First-principles data

tetragonal Li3Ag2 [P4/mmm], (110) surface, 4.5 Å thick film / PBEsol / γ_surf: 0.66 J/m²
monoclinic Ni2GeSi [P2_1/m] / r2SCAN / unit-cell edge length a: 5.229 angstrom / b: 3.368 angstrom / c: 5.726 angstrom / theoretical density: 7.184 g cm⁻³ / average nearest-neighbor distance: 2.292 angstrom / interaxial angle β in the conventional cell: 90.03 °
zinc-blende AlAs [F-43m], (110) surface, 14.2 Å film / PW91 / γ_surf: 0.73 J/m²
Hf4CN3 [Pm-3m], neutral N-on-C antisite, 32-atom cell / PBEsol / electronic density of states near the Fermi level (within about 0.4 eV): 0.283 states/eV per atom
orthorhombic PtPd5Si3 [Amm2], (010) surface, 5.6 Å thick film / PBEsol / γ_surf: 1.77 J/m²
Mo2Te3S [Cm], sheet, 2 layers / HSE06@PBE (remark: doubtful) / electron affinity (EA): 4.17 eV
WSSe, V_{S} (q = 0) center (site 2 of 3) in a sheet, 27-site supercell, all Δμ = 0 relative to the elemental phases / PBE / E_form: 2.93 eV
rhombohedral In2NSb [R3m], (11-20) surface, 5.8 Å thick film / PBEsol / average nearest-neighbor distance: 2.303 angstrom / vertical distance between the film's topmost and bottommost nuclei: 5.060 angstrom / min. internuclear distance: 2.082 angstrom
tetragonal Sc3InN4 [P4/mmm], (110) surface, 11.4 Å thick film / LDA / VBM depth below vacuum: 4.12 eV
hexagonal VSi2, (0001) surface, 8.4 Å thick film / BLYP / net magnetization: 0.23 Bohr magnetons per atom
Si3Ge3N8 [Pm], C substituting for N (site 5 of 8), 12.5% C / PBE0@PBE (remark: doubtful) / calculated widest DOS gap near the Fermi level EF: 2.104 eV
Ge3Si [R3m], Sb substituting for Ge (next to 4 Ge), 1 in 21 / PBEsol / ΔE_sub: 0.87 eV
tetragonal MgY2Sb2 [P4/mbm] / PW91 (remark: doubtful: it includes the strain energy of another functional's geometry) / E_f: -0.86 eV atom⁻¹
monoclinic Bi3SbTe6 [Cm], 2D sheet, 3-layer / r2SCAN (remark: doubtful) / electron affinity (EA): 4.41 eV
triclinic GaAl6PAs6 [P1], V_{Al} (q = 0) center (site 2 of 6), cell size N_atoms = 28 / PBEsol / average outward displacement of the defect's nearest neighbors: -0.210 angstrom / maximum host-atom displacement: 0.335 angstrom
HfSSe, V_{Hf} (q = 0) center (next to 4 S and 2 Se) in a sheet, 27-site supercell, all Δμ = 0 relative to the elemental phases / PBE (remark: doubtful: it includes the strain energy of another functional's geometry) / E_form: 6.82 eV